First-principles data

| compound | space group | system | theory | remark | result |
|---|---|---|---|---|---|
| zinc-blende HfC | F-43m | - | DFT-PBEsol | - | volume 15.6 Å³/atom |
| MoTe2 | - | freestanding sheet | revPBE | - | mean in-plane Young's modulus of the sheet 77.16 N/m |
| GdInGa2O6 | Cm | - | SevenNet-l3i5 (machine-learned potential) | - | lowest optical phonon at the zone centre (negative if imaginary) 62.83 cm⁻¹ |
| HfTi3O8 | Cmmm | - | DFT (r2SCAN) | - | volume 10.9 Å³/atom |
| ScNbSi2 | No. 26 | - | revPBE | doubtful: it includes the strain energy of another functional's geometry | formation energy -0.72 eV/atom |
| CoPtNi2 | No. 166 | - | r²SCAN+rVV10 | - | net magnetic moment 0.91 μB/atom |
| CrPSe4 | - | freestanding sheet | DFT-PBEsol | - | electron affinity 5.08 eV |
| MoAl2 | Fm-3m | - | DFT (LDA) | - | density of states within about 0.2 eV of the Fermi level 1.275 states/eV per atom; mean Fermi velocity 3.536 10⁵ m/s |